First-principles data

| crystal | case | method | remark | stable charge state q at EF = EV (Al₀.₂₅Ga₀.₇₅N) [e] | stable charge state at the CBM of Al₀.₂₅Ga₀.₇₅N [e] |
|---|---|---|---|---|---|
| O vacancy decorated with 2 H atoms in the interfacial region of SiO₂ on the polar faces of Al₀.₂₅Ga₀.₇₅N | 1.0 Å into the amorphous SiO2 from interface 1, the metal face, (0001), of Al0.25Ga0.75N against SiO2 | TASK | one site in one model; shallow levels aren't counted; the passivant doesn't stay bonded at the defect; includes a wider rearrangement of the stack | 4 | 0.00 |
| Si2=N• dangling bond near the Si₃N₄/polar Al₀.₂₅Ga₀.₇₅N interfaces | 2.6 Å into the amorphous Si3N4 from interface 2, the N face, (000-1), of Al0.25Ga0.75N against Si3N4 | HSE06 hybrid DFT | one site in one model; shallow levels aren't counted | 1 | -1 |